Crystal & Symmetry & System & Theory & Remark & Result \\
\hline
SrMg₄Ge₃ & P4/mmm, tetragonal & Ca_Sr, 1 in 4 & optB88-vdW & doubtful: it includes the strain energy of another functional's geometry & substitution energy E_sub 0.43 eV \\
PtAu₂Zn & P4/mmm, tetragonal & In_Au, 1 in 16 & DFT-HSE06 & - & substitution energy E_sub -0.40 eV \\
RbScS₂ & R-3m, rhombohedral & (11-20) surface plane, 7.6 Å film & DFT-HSE06 & - & calculated band gap 3.25 eV \\
Y₂NiGe & P2₁/m, monoclinic & (010) surface plane, 8.2 Å film & DFT (LDA) & - & density of states N(E) averaged over approximately EF ± 0.2 eV 0.545 states/eV per atom \\